M'-type yttrium orthotantalate, (010) surface, 5.5 Å film; r2SCAN (remark: doubtful: it includes the strain energy of another functional's geometry); surface energy σ 0.75 J/m2
Ge2Si3 (Imm2), neutral Si vacancy (site 1 of 6), 30-atom cell, Ge-rich; PBEsol (remark: doubtful: it includes the strain energy of another functional's geometry); energy of formation 3.59 eV